{"formula": "half-monolayer (2×1) phase of O in triply coordinated sites on Mo(110)", "case": "C atom (in C8H10O2Ru; bonded to O and Ru) of reacted tricarbonyl(2,3-dimethylbutadiene)ruthenium (split into C8H10O2Ru (on Mo and O) and CO (on Mo)), adsorption density 0.89 nm⁻²", "xc": "r2SCAN ΔSCF on r2SCAN+rVV10 geometries", "remark": "not checked against measurements; other products may be lower", "C 1s core-level shift (CLS), vacuum-referenced by adding the adsorbate-free surface's work function, from the C with bonded neighbors O and Ru in gaseous Ru(dmbd)(CO)3 [eV]": -1.47, "initial-state part of the C 1s shift (relative to C bonded to O and Ru in gaseous Ru(dmbd)(CO)3, after adding the adsorbate-free surface's work function) [eV]": 0.88, "final-state (screening) part of the C 1s shift (relative to C bonded to O and Ru in gaseous Ru(dmbd)(CO)3, after adding the adsorbate-free surface's work function) [eV]": -2.35}
{"formula": "hydrogen-passivated Si(100)-2×1 surface with a single H on every dimer atom", "case": "C atom (in C7H7O; bonded to H and 2 C; one of 5 alike) of reacted benzaldehyde (turned into C7H7O (with H from the slab, on Si)), adsorption density 0.85 nm⁻²", "xc": "PBEsol ΔSCF on r2SCAN+rVV10 geometries", "remark": "not checked against measurements; other products may be lower", "core-level C 1s binding-energy shift (relative to C bonded to H and 2 C in gaseous benzaldehyde, 1.39 and 1.39 Å from its heavy neighbours) [eV]": -1.72}
{"formula": "0.25 ML O(hcp)/Ru(0001)-(2×2)", "case": "C atom (bonded to 3 H and C; one of 3 alike) of intact adsorbed AlEt3, adsorption density 0.99 nm⁻²", "xc": "r2SCAN ΔSCF on r2SCAN+rVV10 geometries", "remark": "not checked against measurements", "core-level C 1s binding-energy shift (relative to C bonded to 3 H and C in gaseous AlEt3, after adding the adsorbate-free surface's work function) [eV]": -1.27, "initial-state part of the C 1s shift (relative to C bonded to 3 H and C in gaseous AlEt3, after adding the adsorbate-free surface's work function) [eV]": 1.40, "final-state (screening) part of the C 1s shift (relative to C bonded to 3 H and C in gaseous AlEt3, after adding the adsorbate-free surface's work function) [eV]": -2.67}
{"formula": "SiO2 on the (0001) and (000-1) surfaces of 4H-SiC", "case": "C atom (bonded to 1 H at 1.09 Å and 3 Si at 1.86 Å; 0.8 Å into the 4H-SiC from the interface at the C face (000-1) of 4H-SiC) in a stack", "xc": "HSE06 ΔSCF", "remark": "atoms' shifts narrowly missed their lab check; one small model of the interface", "C 1s CLS vs. mean BE inside 4H-SiC [eV]": 0.17}
{"formula": "uncovered (0001) face of cobalt", "case": "C atom (in C4H9S; bonded to 2 H, C and S) of reacted BuSH (split into C4H9S (on Co) and H (on Co)), adsorption density 1.19 nm⁻²", "xc": "RPBE ΔSCF on r2SCAN+rVV10 geometries", "remark": "not checked against measurements; other products may be lower", "core-level C 1s binding-energy shift (relative to C bonded to 2 H, C and S in gaseous BuSH, after adding the adsorbate-free surface's work function) [eV]": -1.80}
{"formula": "amorphous SiO2 with 4.1 OH groups/nm²", "case": "C atom (in C12H34N4Zr; bonded to 3 H and C; 5.1 Å above the adsorbate-free surface's top heavy atom) of reacted Zr(NEtMe)4 (turned into C12H34N4Zr (with H2 from the slab, on O)), adsorption density 0.69 nm⁻²", "xc": "PBEsol ΔSCF on r2SCAN+rVV10 geometries", "remark": "not checked against measurements; one small patch, and a learned potential made the glass; the surface is metastable, as it has a lower form; other products may be lower", "core-level C 1s binding-energy shift (relative to C bonded to 3 H and C in gaseous Zr(NEtMe)4) [eV]": 1.24}
{"formula": "4H-SiC", "sg": "P63mc", "case": "Si on C's site next to interstitial C, 4H polytype, charge 0, on the C site with 4 Si at 1.89 Å, atom: C with 1 C at 1.49 Å and 3 Si at 1.77 to 1.86 Å, part of the defect", "xc": "HSE06 ΔSCF on r2SCAN geometries", "remark": "such values missed their lab check", "C 1s core-level shift with respect to the site-averaged pristine bulk value [eV]": -0.59}
{"formula": "bare W(110)", "case": "C atom (in C8H10O2Ru; bonded to O and Ru, and to 3 W of the surface; C-O 1.38 Å, C-Ru 2.10 Å, C-surface W 2.05 to 2.33 Å) of reacted tricarbonyl(2,3-dimethylbutadiene)ruthenium (split into C8H10O2Ru (on W) and CO (on W)), coverage 0.88 per nm²", "xc": "PBEsol ΔSCF on r2SCAN+rVV10 geometries", "remark": "not checked against measurements; other products may be lower", "C 1s core-level shift (CLS), vacuum-referenced by adding the adsorbate-free surface's work function, from the C with bonded neighbors O and Ru in gaseous Ru(dmbd)(CO)3 [eV]": -3.41}
{"formula": "pristine NiAl(110)", "case": "C atom (bonded to 2 H, N and C; one of 2 alike) of intact adsorbed SiH3(NEt2), adsorption density 1.08 nm⁻²", "xc": "PBEsol ΔSCF on r2SCAN+rVV10 geometries", "remark": "not checked against measurements; the hole is probably overscreened in this small cell", "core-level C 1s binding-energy shift (relative to C bonded to 2 H, N and C in gaseous SiH3(NEt2), after adding the adsorbate-free surface's work function) [eV]": -0.74}
{"formula": "pristine hexagonal La2O3(0001)", "case": "C atom (in C2H6N; bonded to 3 H and N, and to La of the surface; C-N 1.45 Å, C-surface La 3.11 Å) of the adsorbed product of the step Hf(NMe2)4 → Hf(NMe2)3* + NMe2*, adsorption density 0.83 nm⁻²", "xc": "PBEsol ΔSCF on r2SCAN+rVV10 geometries", "remark": "not checked against measurements; the product may have lower forms; a little less sure, as it converged slowly", "C 1s ΔBE (ref.: C bound to 3 H and 1 N in gaseous Hf[N(CH3)2]4) [eV]": -0.76}
{"formula": "O/TiN(111) (1 ML in bulk-continuation N sites, 1/3 of the O present as OH)", "case": "C atom (in C5H14AlO; bonded to 3 H and Al; one of 2 alike) of reacted AlMe2(OiPr) (turned into C5H14AlO (with H from the slab, on O)), adsorption density 1.08 nm⁻²", "xc": "PBEsol ΔSCF on r2SCAN+rVV10 geometries", "remark": "not checked against measurements; an idealized termination; other products may be lower; the hole is probably overscreened in this small cell", "C 1s core-electron binding energy shift (ΔCEBE) from C bonded to 3 H and Al in an isolated AlMe2(OiPr) molecule, with the adsorbate-free slab's work function added [eV]": -1.67}
{"formula": "Ir(111) with one fcc-bound O atom per four top-layer Ir atoms (2×2 periodicity)", "case": "C atom (bonded to 3 H and N; one of 8 alike) of intact adsorbed Sn(NMe2)4, adsorption density 0.98 nm⁻²", "xc": "r2SCAN ΔSCF on r2SCAN+rVV10 geometries", "remark": "not checked against measurements; partly dissociated, with a bond stretched by over 18%", "ΔBE(C 1s) relative to C bound to 3 H and N in TDMASn vapor after adding the pre-adsorption work function φ [eV]": -1.02, "C 1s initial-state CLS (vs. C bonded to 3 H and N in gas-phase TDMASn, adsorbate-free surface work function added) [eV]": 1.17, "final-state (screening) part of the C 1s shift (relative to C bonded to 3 H and N in gaseous Sn(NMe2)4, after adding the adsorbate-free surface's work function) [eV]": -2.19}
{"formula": "hydroxyl-covered monoclinic HfO2(-111) with OH densities of 2.3 nm⁻² (terminal) and 2.3 nm⁻² (bridging)", "case": "C atom (in C13H17Hf; bonded to H, 2 C and Hf; one of 8 alike) of the adsorbed product of the step O-H* + Hf(MeCp)2Me(OMe) → O-Hf(MeCp)2Me* + MeOH, adsorption density 0.76 nm⁻²", "xc": "PBEsol ΔSCF on r2SCAN+rVV10 geometries", "remark": "not checked against measurements; the product may have lower forms", "core-level C 1s binding-energy shift (relative to C bonded to H, 2 C and Hf in gaseous Hf(MeCp)2Me(OMe), 1.42, 1.42 and 2.50 Å from its heavy neighbours) [eV]": -0.32}
{"formula": "pristine (0001) facet of α-phase Al2O3", "case": "C atom (in CH3; bonded to 3 H, and to Al of the surface; one of 2 alike) of reacted GaMe3 (split into CH3Ga (on O) and 2 × CH3 (on Al)), adsorption density 0.73 nm⁻²", "xc": "HSE06 ΔSCF on r2SCAN+rVV10 geometries", "remark": "not checked against measurements; other products may be lower", "chemical shift ΔEb of the C 1s core level relative to C with 3 H and one Ga as bonded neighbours in an isolated Ga(CH3)3 molecule [eV]": -1.74}
{"formula": "bare β-Si3N4(0001)", "case": "C atom (bonded to 3 H and Si; one of 3 alike) of intact adsorbed SiMe3(NMe2), coverage 0.67 per nm²", "xc": "HSE06 ΔSCF on r2SCAN+rVV10 geometries", "remark": "not checked against measurements; the surface is metastable, as it has a lower form; at best metastable, as a reacted form is lower", "binding-energy offset of the C 1s XPS peak from that of C bonded to 3 H and one Si in gas-phase N-(trimethylsilyl)dimethylamine [eV]": 0.51}
{"formula": "pristine RuAl(110)", "case": "C atom (in C2CoNO3; bonded to O and Co) of reacted Co(CO)3(NO) (split into C2CoNO3 (on Al and Ru) and CO (on Ru)), adsorption density 1.00 nm⁻²", "xc": "RPBE ΔSCF on r2SCAN+rVV10 geometries", "remark": "not checked against measurements; other products may be lower", "C 1s core-electron binding energy shift (ΔCEBE) from the C with bonded neighbours O and Co in Co(CO)3(NO) vapour, once the pre-adsorption work function is added to the surface value [eV]": -3.34}